First-principles data

We ran r2SCAN meta-GGA on the Vac$_{\mathrm{O}}$–Vac$_{\mathrm{O}}$ pair in ferroelectric orthorhombic HfO$_{2}$ (minimum-energy configuration at every charge state) (remark: not checked against measurements) and found that its lowest of the three principal elastic dipole components, charge -2, Fermi level pinned to the VBM (positive = lattice dilation) is -9.8 eV, its second-largest principal value of the elastic dipole tensor P$_{ij}$ at q = -2 with the Fermi level at the valence band edge (positive sign for expansion) is 4.0 eV and its highest elastic dipole principal value for the defect with charge -2, Fermi level at the top of the valence band (expansion positive) is 5.7 eV.